{"formula": "rutile GeO2", "case": "(H_i + N_O) complex, defect charge +1, Cs point symmetry", "xc": "RPBE at r2SCAN's lattice", "hydrogen–oxygen bond distance in the defect center [Å]": 0.999, "H···A distance (A = nearest acceptor faced by the defect H, here O) [Å]": 1.842, "average distance between the defect N atom and 3 neighboring Ge atoms [Å]": 1.904}